compound, symmetry, system, method, remark, result
SiO2/GaN(1-100), -, Ga atom (bonded to 1 O at 1.87 Å and 3 N at 1.92 to 2.07 Å; 2.7 Å from the defect's centre; 1.6 Å into the GaN from the interface) at an N vacancy with added 2 H (charge +1; 0.3 Å into the amorphous SiO2 from the interface) in a stack, r2SCAN ΔSCF on HSE06 geometries, atoms' shifts narrowly missed their lab check; one small model of the interface; atoms move off their sites; a lower structure may be missing, Ga 2p CLS vs. the mean BE in the defect-free GaN interior 0.95 eV
amorphous Ga-Zn oxide (Ga:Zn = 1:5), -, "Ga atom (neighbours O at 1.82, 1.84, 1.86 and 1.87 Å; nearest metal Zn at 2.87 Å), defect-free, quenched sample 7", r2SCAN ΔSCF, not checked against measurements; a learned potential made the glass, Ga 2p core-level shift (CLS) from the mean Ga binding energy in the pristine film 0.19 eV
Al2SiO5/GaN(0001), -, Ga atom (bonded to 1 H at 1.78 Å and 4 N at 1.97 to 2.02 Å; bonded to the added H; 4.2 Å into the GaN from the interface at the N face (000-1) of GaN) at interstitial H (charge -1; 4.9 Å into the GaN from the interface at the N face (000-1) of GaN) in a stack, PBEsol ΔSCF on HSE06 geometries, atoms' shifts narrowly missed their lab check; one small model of the interface, "Ga 2p core-level shift relative to the same atom in the defect-free structure -0.75 eV; initial-state part of the defect-induced Ga 2p BE shift (same atom, with vs. without the defect) -0.71 eV; final-state term of ΔE_B(Ga 2p) relative to the same atom in the defect-free model -0.04 eV"
amorphous Ga-Zn oxide (Ga:Zn = 5:1), -, "Ga atom (with a share of the trapped electrons; neighbours O at 1.92, 1.95 and 2.04 Å; nearest metal Ga at 2.52 Å; 1.59 Å from the defect) at an O vacancy (charge 0; the missing O was bonded to 2 Ga and 1 Zn; nearest metals Ga at 1.2 Å, Ga at 1.6 Å, Zn at 2.5 Å, Ga at 3.1 Å and Ga at 3.3 Å)", r2SCAN ΔSCF, not checked against measurements; a learned potential made the glass, Ga 2p core-level shift (CLS) from the mean Ga binding energy in the pristine film -0.01 eV
MgO, Fm-3m, "Ga on Mg's site next to Li on Mg's site, charge 0, atom: Ga with 6 O at 1.99 to 2.08 Å, part of the defect", HSE06 ΔSCF on r2SCAN geometries, "such values missed their lab check, which had only other elements", Ga 2p XPS chemical shift vs. Ga on the Mg site (q = +1) -0.44 eV
amorphous In-Ga oxide (In:Ga = 1:2), -, "Ga atom (neighbours O at 1.85, 1.94, 2.05 and 2.05 Å; H at 1.72 Å; nearest metal Ga at 2.96 Å; 1.72 Å from the defect) at an O vacancy holding one H (charge +1; as H on metal; the missing O was bonded to 1 In and 2 Ga; nearest metals Ga at 1.9 Å, In at 2.3 Å, Ga at 2.5 Å, Ga at 2.8 Å and Ga at 3.5 Å)", HSE06 ΔSCF on r2SCAN geometries, "not checked against measurements; a learned potential made the glass; without the cell's charged background, about 0.2 eV higher per unit of positive charge", Ga 2p core-level shift (CLS) from the mean Ga binding energy in the pristine film 0.25 eV
Al2O3/Al0.25Ga0.75N(0001), -, Ga atom (bonded to 3 N at 1.97 to 2.02 Å; 1.9 Å from the defect's centre; 3.4 Å into the Al0.25Ga0.75N from the interface at the Ga face (0001) of Al0.25Ga0.75N) at an N vacancy (charge 0; spin moment 1 μB; 4.0 Å into the Al0.25Ga0.75N from the interface at the Ga face (0001) of Al0.25Ga0.75N) in a stack, r2SCAN ΔSCF on HSE06 geometries, atoms' shifts narrowly missed their lab check; one small model of the interface; the glass has partly ordered; the mean of any spin-split line, Ga 2p core-level shift relative to the same atom in the defect-free structure -0.41 eV
a-Al2O3-coated a-InGaZnO4, -, Ga atom (bonded to 5 O at 1.85 to 2.03 Å; 3.6 Å from the defect's centre; 2.3 Å into the amorphous InGaZnO4 from the interface) at Sn on Ga's site with added H (charge +2; 1.1 Å into the amorphous InGaZnO4 from the interface) in a stack, HSE06 ΔSCF, atoms' shifts narrowly missed their lab check; one small model of the interface; includes a wider rearrangement of the stack, Ga 2p binding energy shift relative to the average inside the defect-free amorphous InGaZnO4 0.29 eV
a-InGaZnO4 obtained at a quenching rate of 270 K ps⁻¹, -, "Ga atom (with a share of the trapped electrons; neighbours O at 1.84, 1.93 and 1.98 Å; nearest metal Zn at 2.71 Å; 1.69 Å from the defect) at an O vacancy holding one H (charge -1; as H on metal; the missing O was bonded to 1 In, 1 Ga and 2 Zn; nearest metals Ga at 1.7 Å, Zn at 1.9 Å, In at 2.1 Å, Zn at 2.2 Å and Zn at 3.4 Å)", HSE06 ΔSCF on r2SCAN geometries, "not checked against measurements; a learned potential made the glass; metals trap two of the electrons, and in HSE06 such forms are almost never as stable as charge +1; without the cell's charged background, about 0.2 eV higher per unit of positive charge", Ga 2p core-level shift (CLS) from the mean Ga binding energy in the pristine film -0.57 eV
amorphous In-Ga-Zn-O (In:Ga:Zn = 3:1:1), -, "Ga atom (with a share of the trapped electrons; neighbours O at 1.87, 1.94 and 2.11 Å; nearest metal Zn at 2.33 Å; 1.09 Å from the defect) at an O vacancy with one H 3.9 Å away (charge -1; as H on metal; the missing O was bonded to 2 In and 1 Zn; the metals nearest to the vacant site are Ga at 1.1 Å, Zn at 1.8 Å, Zn at 2.0 Å, In at 3.3 Å and Zn at 3.4 Å)", HSE06 ΔSCF on r2SCAN geometries, "not checked against measurements; a learned potential made the glass; it may ionize in a larger cell; metals trap two of the electrons, and in HSE06 such forms are almost never as stable as charge +1; without the cell's charged background, about 0.2 eV higher per unit of positive charge", Ga 2p core-level shift (CLS) from the mean Ga binding energy in the pristine film -0.35 eV
"indium gallium oxide (amorphous, 2 In per 1 Ga)", -, "Ga atom (neighbours O at 1.81, 1.82 and 1.89 Å; H at 1.65 Å; nearest metal In at 3.30 Å; 1.65 Å from the defect) at an O vacancy holding two H (charge 0; as two H on metals; the missing O was bonded to 2 In and 1 Ga; nearest metals Ga at 1.9 Å, In at 2.0 Å, In at 2.1 Å, In at 3.4 Å and In at 3.8 Å)", LAK ΔSCF on r2SCAN geometries, not checked against measurements; a learned potential made the glass; the structure isn't a minimum in HSE06; includes a lasting rearrangement of the glass, Ga 2p core-level shift (CLS) from the mean Ga binding energy in the pristine film -0.23 eV
"gallium zinc oxide (amorphous, 1 Ga per 1 Zn)", -, "Ga atom (neighbours O at 1.81, 1.81, 1.94 and 1.99 Å; nearest metal Zn at 2.95 Å), melt-quench model no. 4, without defects", LAK ΔSCF on r2SCAN geometries, not checked against measurements; a learned potential made the glass, Ga 2p core-level shift (CLS) from the mean Ga binding energy in the pristine film 0.39 eV